Q: What does DFT (PBE) give for ZnAl2(10-10) surface (space group P-3m1) (14.5 Å thick layer)?
A: The work function is 4.00 eV.

Q: What does DFT (r2SCAN) give for the (100) surface of Pd2Ni3 (space group C2/m) (11.2 Å film)?
A: The work function is 4.63 eV.

Q: What does DFT (r2SCAN) give for the (111) surface of NaTh3 (space group Pm-3m) (5.7 Å film)?
A: The work function is 3.47 eV.

Q: What does DFT (PBE) give for a (111) slab of Ag (about 10 Å thick, with gold in place of the outermost silver) (remark: doubtful)?
A: The work function is 5.10 eV.

Task: estimate the DFT (PBE) result for the (010) surface of VPtNi (space group Imm2) (5.5 Å film).
Answer: work function 4.49 eV

Task: estimate the DFT (PBEsol) result for a (110) slab of MnRh (about 8 Å thick, with rhenium in place of the outermost manganese).
Answer: work function 5.23 eV

Q: What does PBE+D2 give for NbMoN2(11-20) surface (space group P-6m2) (8.8 Å thick layer)?
A: The work function is 4.11 eV.

Q: What does DFT (PBEsol) give for Cu4Al(10-11) surface (space group R-3m) (4.5 Å thick layer)?
A: The work function is 4.43 eV.

Q: What does PBE+D3(BJ) give for Si2CGe(10-10) surface (space group P63mc) (5.9 Å thick layer)?
A: The work function is 4.75 eV.

As measured, the (0001) surface of Ru (P63/mmc) has a work function of 5.4 eV (hcp, single crystal, (0001) face).
Task: estimate the DFT (PBE) result for the (0001) surface of hcp Ru (space group P63/mmc) (12.9 Å film).
Answer: work function 5.02 eV

Q: What does revTPSS give for a sheet of SnGeBi4Se8 (remark: doubtful)?
A: The work function is 5.58 eV.

In the lab, WN (phase not stated) shows a work function of 5 eV.
Q: What does DFT (PBE) give for hexagonal WN(11-20) surface (space group P-6m2) (8.5 Å thick layer)?
A: The work function is 4.52 eV.

Task: estimate the DFT (PBE) result for L10 FePd(110) surface (9.6 Å thick layer).
Answer: work function 4.55 eV

Task: estimate the r²SCAN+rVV10 result for a (100) film of W2Ga5 (about 14 Å thick).
Answer: work function 4.75 eV

Task: estimate the DFT (PBEsol) result for a (11-20) slab of Ca2N (about 9 Å thick, with magnesium in place of the outermost calcium).
Answer: work function 3.25 eV

Experiment gives Al (phase not stated) a work function of 4.28 eV (polycrystal or average over low-index faces).
Q: What does DFT (PBE) give for the (10-10) surface of hcp Al (space group P63/mmc) (7.4 Å film)?
A: The work function is 4.25 eV.